Computed values

r2SCAN+rVV10 predicts that CrSbSe3 (P21/m) has a shortest Cr–Se bond length of 2.55 Å and a shortest Sb–Se bond length of 2.62 Å. r²SCAN gives tetragonal Nd1 O4 Pd2 (I4₁/a) a wavelength of the reflectance dip of 730 nm and a reflectance at the dip minimum of 12 %. r²SCAN gives trigonal Ba1 Ge1 In1 (P3m1) a hyperbolic spectral bandwidth Δ(ħω) of 0.00 eV and an average interband ε₂ between 800 and 2500 nm of 6.4. r²SCAN gives orthorhombic In6 Mg5 Zn1 (Immm) a hyperbolic spectral bandwidth Δ(ħω) of 0.00 eV and an average interband ε₂ between 800 and 2500 nm of 37. r²SCAN predicts that tetragonal B1 C3 Y3 (P4/mmm) has a wavelength of the reflectance dip of 560 nm and a reflectance at the dip minimum of 27 %. r²SCAN gives monoclinic Au2 Ge2 Sr3 (C2/m) a Fermi-level density of states g(EF) in the presence of SOC of 0.42 per eV per atom. r²SCAN gives monoclinic Fe1 Ir4 Ru3 (C2/m) a maximum integrated spin magnetization within an atomic sphere of 3.14 μB. r²SCAN gives orthorhombic Al1 Cr1 Zr1 (Amm2) a NN Cr–Cr separation of 2.53 Å, a shortest Cr–Al bond length of 2.57 Å and a shortest Zr–Cr bond length of 3.01 Å.